Calculated properties

intermetallic Ti5Sn2 [C2/m], neutral Sn vacancy, 28 atoms per supercell by r²SCAN → density of states within about 0.4 eV of the Fermi energy 1.090 states/eV per atom
palladium platinum germanide Pd3PtGe2 [C2/c], Ge-site Bi, 1 out of 8 by HSE06 → density of states within about 0.4 eV of the Fermi energy 0.228 states/eV per atom
BaAgAlSn2 [C2] by r²SCAN → density of states within about 0.4 eV of the Fermi energy 0.305 states/eV per atom
intermetallic Pt2Ag [P3], neutral Pt-on-Ag antisite defect (next to 3 Ag and 9 Pt), 36 atoms per supercell by optB88-vdW → density of states within about 0.4 eV of the Fermi energy 0.922 states/eV per atom
intermetallic Ir5Pd [P-3m1], Pd-site Pt, x_Pt = 25% by r²SCAN → density of states within about 0.4 eV of the Fermi energy 1.007 states/eV per atom
niobium boride Nb3B4 [C2/m] by SG4 → density of states within about 0.4 eV of the Fermi energy 0.302 states/eV per atom
intermetallic NbRh [P4/mmm], Rh-site Cu, 1 out of 16 by r²SCAN → density of states within about 0.4 eV of the Fermi energy 0.823 states/eV per atom
mercury lead telluride Hg3PbTe4 [Pm-3m] by PBEsol → density of states within about 0.4 eV of the Fermi energy 0.491 states/eV per atom, Hill shear modulus 17.11 GPa, E_Hill 46.30 GPa, Voigt-Reuss-Hill Poisson ratio ν_VRH 0.353, isotropic aggregate V_P 2.811 km/s, S-wave velocity of the polycrystalline material 1.340 km/s